compound	space group	system	method	remark	result
zinc oxide	-	Cu(Zn)–Hᵢ, charge state 0, Cs symmetry	HSE06 at r2SCAN's lattice	-	H-O bond distance at the defect site 0.975 Å; H···A distance (A = nearest acceptor faced by the defect H, here O) 2.482 Å
monoclinic HfO2	P21/c	interstitial F next to interstitial H, charge 0, C1 symmetry	RPBE at r2SCAN's lattice	-	H-O bond distance at the defect site 0.976 Å; H···A distance (A = nearest acceptor faced by the defect H, here O) 1.881 Å; length of the shortest F–Hf bond at the defect center 2.119 Å
MgO	Fm-3m	interstitial H, charge +1, C3v symmetry	r2SCAN	-	H-O bond distance at the defect site 0.973 Å; H···A distance (A = nearest acceptor faced by the defect H, here O) 2.193 Å; total magnetic moment (spin contribution) 0 Bohr magnetons
HfZrO4	Pc	Sc on Hf's site next to interstitial H, polar orthorhombic phase, Hf and Zr in alternate (001) planes, charge +1, C1 symmetry	HSE06 at r2SCAN's lattice	-	H-O bond distance at the defect site 0.972 Å; H···A distance (A = nearest acceptor faced by the defect H, here O) 1.884 Å
α-quartz silica	-	V(Si)–Hᵢ, charge state -1, C1 symmetry	r2SCAN	may depend on the cell's size and k-points	H-O bond distance at the defect site 1.058 Å; H···A distance (A = nearest acceptor faced by the defect H, here O) 1.44 Å; d(O–O) at the defect 1.486 Å; total magnetic moment (spin contribution) 0 Bohr magnetons
InGaZnO4	P2/m	Mg on Zn's site next to interstitial H, Ga and Zn ordered in rows, charge +1, C1 symmetry	HSE06 at r2SCAN's lattice	-	H-O bond distance at the defect site 0.966 Å; H···A distance (A = nearest acceptor faced by the defect H, here O) 2.093 Å
sapphire (aluminum oxide)	-	Hᵢ defect, charge state +1, C1 symmetry	HSE06 at r2SCAN's lattice	-	H-O bond distance at the defect site 0.993 Å; H···A distance (A = nearest acceptor faced by the defect H, here O) 1.718 Å